Calculated properties

Crystal; Symmetry; System; Method; Remark; Surface energy γ [J m⁻²]; observed
In4GaAs2Sb3; R3m; (11-20) surface plane, t_film = 9.0 Å; PET-OMat-S (machine-learned potential); -; 0.32; -
Ge5STe4; Cm; (010) surface, 4.1 Å film; DFT (PBEsol); doubtful: it includes the strain energy of another functional's geometry; 0.29; -
Zr2CN; R-3m; (10-10) surface, 3.8 Å film; DFT (PBE); doubtful: it includes the strain energy of another functional's geometry; 2.49; -
fcc Ag; -; (001) surface plane, t_film = 4.1 Å; EAM (force field); -; 1.00; Ag (Fm-3m): mean surface energy = 1.14 J/m²
zinc-blende GaN; F-43m; (110) surface, 9.7 Å film; DFT (PBE); -; 1.70; -
Mg2ZnO3; P21/m; (100) surface plane, t_film = 10.2 Å; rigid-ion Morse (force field); -; 2.74; -
L10 CoPt; P4/mmm; (110) surface, 5.6 Å film; MEAM (force field); -; 2.41; -
B27 TiSi; -; (010) surface plane, t_film = 5.5 Å; DFT (PBE); -; 1.90; -
monoclinic ZnWO4; -; (001) surface plane, t_film = 7.5 Å; DFT (PBE); -; 0.95; -
CoAl; R-3m; (11-20) surface plane, t_film = 8.0 Å; PET-OMat-S (machine-learned potential); -; 1.86; -
NiCuZn2; P4/mmm; (110) surface plane, t_film = 5.8 Å; MACE-MPA-0 (machine-learned potential); -; 1.28; -
Pb2ZrTiO6; Amm2; (010) surface, 12.0 Å film; MACE-MPA-0+D3(BJ) (machine-learned potential); -; 1.01; -
Mg2Zn4S3Te3; Cm; (010) surface, 6.2 Å film; PET-OMat-S+D3(BJ) (machine-learned potential); -; 0.38; -
wolframite-type MgWO4; -; (010) surface plane, t_film = 11.5 Å; DFT (PBE); -; 0.45; -
Ni3Al4; C2/m; (001) surface plane, t_film = 13.5 Å; RPBE; doubtful: it includes the strain energy of another functional's geometry; 1.42; -
CdZnSe2; R3m; (11-20) surface plane, t_film = 4.1 Å; PET-OMat-S (machine-learned potential); -; 0.20; -
NiAs-type CrSb; -; (11-20) surface plane, t_film = 4.0 Å; DFT (PBE); -; 0.72; -
ZnAsS; Pnma; (010) surface plane, t_film = 3.7 Å; DFT (PBEsol); -; 0.32; -
fcc Cu; -; (111) surface plane, t_film = 8.3 Å; DFT (PBE); -; 1.28; Cu (Fm-3m): mean surface energy = 1.72 J/m² (polycrystal)
WZ InP; -; (10-10) surface plane, t_film = 10.9 Å; MACE-MPA-0 (machine-learned potential); -; 0.52; InP (F-43m): surface energy = 0.86 J/m² ((110) face, fracture surface energy)
beta-MoSi2; P6222; (0001) surface plane, t_film = 8.8 Å; revPBE; doubtful: it includes the strain energy of another functional's geometry; 1.90; -
WN; P63mc; (10-10) surface plane, t_film = 7.5 Å; WC; doubtful: it includes the strain energy of another functional's geometry; 1.76; -
Fe2Ni; P-3m1; (0001) surface plane, t_film = 9.8 Å; MACE-MPA-0 (machine-learned potential); -; 2.58; -
Fe2P-type Pd2Si; -; (10-10) surface plane, t_film = 22.2 Å; PET-OMat-S (machine-learned potential); -; 1.37; -
hexagonal NiSe; P63/mmc; (10-10) surface plane, t_film = 9.5 Å; r2SCAN meta-GGA; -; 0.53; -
body-centered cubic Mo; -; (111) surface plane, t_film = 5.5 Å; DFT (PBE); -; 3.07; Mo (Im-3m): mean surface energy = 1.96 J/m² (solid-vapor, at the melting point)
PtNiGeSi; P4mm; (110) surface plane, t_film = 4.7 Å; MACE-MPA-0 (machine-learned potential); -; 0.69; -
RuNbO4; Cmmm; (100) surface, 13.0 Å film; MACE-MPA-0 (machine-learned potential); -; 0.89; -
InGa3P4; P3m1; (11-20) surface plane, t_film = 5.9 Å; DFT (PBE); -; 0.62; -
Bi2O2Te; I4/mmm; (101) surface, 3.8 Å film; DFT (PBE); -; 0.30; -
SrGa2Al2; C2/m; (010) surface, 8.8 Å film; PET-OMat-S (machine-learned potential); -; 0.67; -
α-Zr; P63/mmc; (0001) surface, 7.8 Å film; ADP (force field); -; 0.89; Zr (α (hcp), P63/mmc): mean surface energy = 1.9 J/m²